Calculated properties

| Compound | Symmetry | Method | Hole conductivity effective mass (directional harmonic mean) [m₀] |
|---|---|---|---|
| GeSiO₄ | P2₁, monoclinic | PBEsol | 2.655 |
| Ga3PAs2 | Imm2 | PBE+D4 | 0.085 |